CuGeHf [P6_3/mmc] was studied in SOGGA, where its ΔHf equals -0.5 eV atom⁻¹.